{"compound": "HfZrO4", "space_group": "Pc", "system": "Y–H defect pair (Y_Zr–H_i), spin-polarized, total moment 0 μB at charge state 0 and 1 μB at charge state -1", "method": "r²SCAN", "remark": "one charge is never the lowest (negative U); one charge would lose its carrier to a band; the host also self-traps holes; such values missed their lab check", "emission width at 0 K (hole capture at charge -1) [eV]": 0.64}
{"compound": "α-quartz SiO2", "space_group": "P3221", "system": "interstitial B, net spin 0 μB at charge +1 and 1 μB at charge 0, in a metastable form at charge +1", "method": "HISS", "remark": "one charge is never the lowest (negative U); such values missed their lab check", "emission width at 0 K (electron capture at charge +1) [eV]": 0.64, "emission width at 0 K (hole capture at charge 0) [eV]": 0.62}
{"compound": "monoclinic HfO2", "system": "Si–vacancy defect pair (Si_Hf–V_O), O site with 3 Hf ligands, mean bond length 2.08 Å, net spin moment 0 μB when the charge is 0 and 1 μB when it is -1", "method": "HISS", "remark": "one vibration describes it poorly; the host also self-traps holes; such values missed their lab check", "emission width at 0 K (hole capture at charge -1) [eV]": 0.39}
{"compound": "diamond (C)", "system": "substitutional Y (Y_C), spin-polarized, total moment 1 μB at charge state 0 and 0 μB at charge state -1", "method": "DD-r2SCAN", "remark": "such values missed their lab check", "emission width at 0 K (electron capture at charge 0) [eV]": 0.22, "emission width at 0 K (hole capture at charge -1) [eV]": 0.09}
{"compound": "4H-SiC", "system": "vanadium replacing Si next to a Si monovacancy, Si(h) and Si(k) sites, total magnetization 1 μ_B (q = -2) and 0 μ_B (q = -3)", "method": "HSE06", "remark": "the spin is unsure; may be a broken-symmetry spin state; such values missed their lab check", "emission width at 0 K (hole capture at charge -3) [eV]": 0.36}
{"compound": "MgO", "space_group": "Fm-3m", "system": "Sn on Mg's site, net spin 0 μB at charge +2 and 1 μB at charge +1", "method": "DD-r2SCAN", "remark": "one charge is never the lowest (negative U); such values missed their lab check", "emission width at 0 K (electron capture at charge +2) [eV]": 0.73, "emission width at 0 K (hole capture at charge +1) [eV]": 0.88}
{"compound": "InGaZnO4", "space_group": "P2/m", "system": "W–O defect pair (W_In–O_i), ordered-cation cell, In site, coordination number 6 (O), d_avg = 2.19 Å, M = 0 μB (q = +3), M = 1 μB (q = +2), metastable at q = +2", "method": "DD-r2SCAN", "remark": "one charge is never the lowest (negative U); such values missed their lab check", "emission width at 0 K (hole capture at charge +2) [eV]": 0.42}
{"compound": "α-Al2O3", "system": "Ta interstitial defect (Ta_i), spin magnetic moments of 2 and 1 μB in charge states -1 and -2, respectively, metastable in charge state -2", "method": "HISS", "remark": "one charge is never the lowest (negative U); the spin is unsure; such values missed their lab check", "emission width at 0 K (hole capture at charge -2) [eV]": 0.67}
{"compound": "wurtzite GaN", "space_group": "P63mc", "system": "O on N's site next to a vacancy of N, net spin 0 μB at charge +2 and 1 μB at charge +1, in a metastable form at charge +2", "method": "HSE06", "remark": "the pair isn't bound at some charges; such values missed their lab check", "emission width at 0 K (hole capture at charge +1) [eV]": 0.41}
{"compound": "AlN", "system": "Mn replacing Al (Mn_Al), spin-polarized, total moment 3 μB at charge state +1 and 4 μB at charge state 0", "method": "HSE06", "remark": "such values missed their lab check", "emission width at 0 K (electron capture at charge +1) [eV]": 0.64}
{"compound": "GaAs", "system": "Ir replacing Ga (Ir_Ga), spin-polarized, total moment 1 μB at charge state +1 and 2 μB at charge state 0", "method": "DD-r2SCAN", "remark": "the spin is unsure; such values missed their lab check", "emission width at 0 K (electron capture at charge +1) [eV]": 0.11, "emission width at 0 K (hole capture at charge 0) [eV]": 0.11}
{"compound": "baddeleyite (ZrO2)", "system": "Zr self-interstitial (Zr_i), spin-polarized, total moment 0 μB at charge state +4 and 1 μB at charge state +3", "method": "r²SCAN", "remark": "the host also self-traps holes; such values missed their lab check", "emission width at 0 K (hole capture at charge +3) [eV]": 0.50}
{"compound": "Ge", "system": "B–vacancy defect pair (B_Ge–V_Ge), spin-polarized, total moment 1 μB at charge state -2 and 0 μB at charge state -3", "method": "DD-r2SCAN", "remark": "the pair isn't bound at some charges; less sure for a partly filled level; depends on the cell's size; such values missed their lab check", "emission width at 0 K (hole capture at charge -3) [eV]": 0.06}
{"compound": "beta-Si3N4", "system": "C replacing Si (C_Si), spin-polarized, total moment 1 μB at charge state -1 and 0 μB at charge state -2", "method": "HISS", "remark": "one charge is never the lowest (negative U); such values missed their lab check", "emission width at 0 K (hole capture at charge -2) [eV]": 0.90}
{"compound": "Si", "system": "C–Pt defect pair (C_Si–Pt_Si), spin-polarized, total moment 0 μB at charge state 0 and 1 μB at charge state -1", "method": "r²SCAN", "remark": "such values missed their lab check", "emission width at 0 K (hole capture at charge -1) [eV]": 0.10}
{"compound": "β-Ga2O3", "system": "S–vacancy defect pair (S_O–V_Ga), 4 O around the Ga site (mean 1.84 Å) and 3 Ga around the O site (mean 1.87 Å), M = 0 μ_B for charge +1, 1 μ_B for charge 0", "method": "HSE06", "remark": "one charge is never the lowest (negative U); the same atoms are lower as another defect; it has rearranged away from the named sites; the host also self-traps holes; such values missed their lab check", "emission width at 0 K (hole capture at charge 0) [eV]": 0.55}
{"compound": "antiferrodistortive SrTiO3", "system": "vanadium replacing Ti, spin-polarized, total moment 1 μB at charge state 0 and 2 μB at charge state -1", "method": "DD-r2SCAN", "remark": "depends on the cell's size; may include a distortion of the host itself; such values missed their lab check", "emission width at 0 K (hole capture at charge -1) [eV]": 0.48}
{"compound": "hexagonal La2O3", "space_group": "P-3m1", "system": "Ni on La's site, net spin 4 μB at charge +1 and 3 μB at charge 0", "method": "HISS", "remark": "the same atoms are lower as another defect; such values missed their lab check", "emission width at 0 K (electron capture at charge +1) [eV]": 0.48}
{"compound": "CuAu-I ordered InGaAs2", "space_group": "P-4m2", "system": "Cu replacing Ga (Cu_Ga), spin-polarized, total moment 1 μB at charge state -1 and 0 μB at charge state -2", "method": "HSE06", "remark": "such values missed their lab check", "emission width at 0 K (hole capture at charge -2) [eV]": 0.09}
{"compound": "GaP", "system": "Rh replacing Ga (Rh_Ga), spin-polarized, total moment 1 μB at charge state +1 and 0 μB at charge state 0", "method": "HSE06", "remark": "the spin is unsure; a lower electronic state was found; such values missed their lab check", "emission width at 0 K (hole capture at charge 0) [eV]": 0.15}
{"compound": "rutile TiO2", "system": "Hg replacing Ti (Hg_Ti), spin-polarized, total moment 0 μB at charge state +2 and 1 μB at charge state +1", "method": "DD-r2SCAN", "remark": "one charge is never the lowest (negative U); depends on the cell's size; such values missed their lab check", "emission width at 0 K (electron capture at charge +2) [eV]": 0.59}
{"compound": "bixbyite In2O3", "space_group": "Ia-3", "system": "Hg on In's site, on the In site with 6 O neighbours at a mean 2.19 Å, net spin 1 μB at charge 0 and 0 μB at charge -1", "method": "HSE06", "remark": "the host also self-traps holes; such values missed their lab check", "emission width at 0 K (hole capture at charge -1) [eV]": 0.41}
{"compound": "rhombohedral LaAlO3", "space_group": "R-3c", "system": "Co replacing Al (Co_Al), spin-polarized, total moment 1 μB at charge state +1 and 0 μB at charge state 0", "method": "HISS", "remark": "such values missed their lab check", "emission width at 0 K (electron capture at charge +1) [eV]": 0.55}
{"compound": "ZnO", "system": "Ag–vacancy defect pair (Ag_Zn–V_O), spin-polarized, total moment 1 μB at charge state +2 and 0 μB at charge state +1", "method": "DD-r2SCAN", "remark": "such values missed their lab check", "emission width at 0 K (electron capture at charge +2) [eV]": 0.34}